| formula | symmetry | case | method | remark | formation energy per atom [eV/atom] |
|---|---|---|---|---|---|
| Zn4S2TeSe | P-4m2 | 3 + 3 superlattice | SevenNet-l3i5 (machine-learned potential) | - | -0.7 |
| HfZrW2N4 | P-6m2 | 2 + 2 superlattice | DFT (PBEsol) | - | -1.1 |
| monoclinic ordered In0.25Ga0.25Al0.5As0.25P0.5Sb0.25 | #6 | SL with (m, n) = (1, 1) | PBE+D3(BJ) | doubtful: it includes the strain energy of another functional's geometry | -0.2 |
| half-Heusler MgCuSb | F-43m | - | DFT (PBEsol) | - | -0.3 |
| CrFeCN | P3m1, no. 156 | 4/4 SL | BLYP | doubtful: it includes the strain energy of another functional's geometry | -0.1 |
| CuCo$_{2}$Ge$_{2}$ | Pmma, no. 51 | - | DFT-LDA | doubtful: it includes the strain energy of another functional's geometry | -0.2 |
| TiVGe$_{2}$Si$_{2}$ | F222, no. 22 | 1/1 SL | r2SCAN meta-GGA | - | -0.3 |
| HfSn3Se4S4 | R-3m | 2 + 2 superlattice | DFT (PBEsol) | - | -0.6 |
| In$_{2}$AlGaAsSb$_{3}$ | Pm, no. 6 | 2/2 SL | MACE-MPA-0+D3(BJ) (machine-learned potential) | - | -0.1 |
| ZrSnSe$_{2}$S$_{2}$ | Cmmm, no. 65 | 1/1 SL | PET-OMat-S (machine-learned potential) | - | -0.8 |
| In$_{3}$GaAl$_{2}$As$_{6}$ | P-4m2, no. 115 | - | r2SCAN meta-GGA | doubtful: it includes the strain energy of another functional's geometry | -0.5 |
| Mg$_{2}$TlInH$_{6}$ | P4/mmm, no. 123 | 1/1 SL | DFT (PBE) | - | 0.1 |
| ZrAsBr | - | sheet | DFT-LDA | doubtful: it includes the strain energy of another functional's geometry | -1.0 |
| Zn$_{2}$AlInP$_{2}$S$_{2}$ | R3m, no. 160 | 1/1 SL | BLYP | - | -0.7 |
| HfZrSO | P-6m2, no. 187 | 2/2 SL | r2SCAN meta-GGA | - | -2.1 |
| Al2B2N2AsP | P-6m2 | 1 + 1 superlattice | PBE+D3(BJ) | - | -0.3 |
| BiSbSeTe$_{2}$ | - | two-dimensional crystal | SevenNet-l3i5+D3(BJ) (machine-learned potential) | - | -0.2 |
| SrNaInHg | P4/mmm, no. 123 | 2/2 SL | DFT (PBE) | - | -0.3 |
| AgCu3Ni2Sn2 | Pmm2 | - | DFT (PBEsol) | - | 0.0 |
| PdGe | P6$_{3}$/mmc, no. 194 | - | DFT (PBE) | - | -0.4 |
| WHfO$_{4}$ | Cmmm, no. 65 | - | DFT (PBE) | - | -2.5 |
| Th$_{2}$SiGeTe$_{2}$ | P4/nmm, no. 129 | 2/2 SL | r2SCAN meta-GGA | - | -1.1 |
| Hf2ZrSnH8 | R-3m | 1 + 1 superlattice | DFT (PBEsol) | - | -0.3 |
| Ga$_{2}$PSb | P-4m2, no. 115 | - | PET-OMat-S+D3(BJ) (machine-learned potential) | - | -0.2 |
| HfTiC$_{2}$ | P4/mmm, no. 123 | - | DFT (PBE) | doubtful: it includes the strain energy of another functional's geometry | -0.9 |
| MnFeNi$_{2}$Ge$_{2}$ | P-6m2, no. 187 | 2/2 SL | optB86b-vdW | - | -0.2 |
| KLaHf$_{2}$O$_{6}$ | Pmm2, no. 25 | - | r2SCAN meta-GGA | doubtful: it includes the strain energy of another functional's geometry | -3.5 |
| TaInSeS | Pmc2$_{1}$, no. 26 | 2/2 SL | AM05 | - | -0.8 |
| NbSiC2 | P63mc | - | PET-OMAD-S (machine-learned potential) | - | 0.1 |
| ScGaIn$_{2}$O$_{6}$ | P-3m1, no. 164 | 2/2 SL | SevenNet-l3i5+D3(BJ) (machine-learned potential) | - | -2.2 |
| La$_{2}$CF | R-3m, no. 166 | - | PET-MAD-S 1.6 (machine-learned potential) | - | -1.7 |
| Cu$_{2}$InSb | Pmn2$_{1}$, no. 31 | - | SevenNet-0 (machine-learned potential) | - | 0.1 |